Calculated properties

hydroxylated monoclinic HfO2 (-111) facet with 2.3 terminal OH and 2.3 μ-OH groups per nm², surface O atom (bonded to 2 Hf, and to Hf of the adsorbate; accepting an H bond from O; 0.7 Å below the adsorbate-free surface's top heavy atom) beside reacted HfCl4 (split into Cl3Hf (on Hf and O) and Cl (on Hf)), adsorbed at an areal density of 0.76/nm²
functional: r²SCAN+rVV10
remark: other products may be lower
shortest bond length O-Hf: 2.11 Å
longest bond length O-Hf: 2.21 Å
bond length O-Hf (to the adsorbate): 2.00 Å
hydrogen-bond length from H to its acceptor (accepted from O): 1.66 Å